With r²SCAN, we obtain for LaIr₂GaSi [P4/nmm] a plasma frequency of 4.06 eV, an rms band velocity at the Fermi level of 4.23 ×10⁵ m/s, a product of electrical resistivity ρ and carrier mean free path λ of 13.6 ×10⁻¹⁶ Ω m², an ω_p,min of 3.30 eV, a largest principal plasma frequency of 4.38 eV and a ρ × λ (best axis) of 11.9 ×10⁻¹⁶ Ω m².
With r²SCAN, we obtain for HfZr3Cu4 [Cm] a plasma frequency of 2.39 eV, an rms band velocity at the Fermi level of 2.06 ×10⁵ m/s, a product of electrical resistivity ρ and carrier mean free path λ of 19.1 ×10⁻¹⁶ Ω m², an ω_p,min of 2.05 eV, a largest principal plasma frequency of 2.55 eV and a ρ × λ (best axis) of 17.1 ×10⁻¹⁶ Ω m².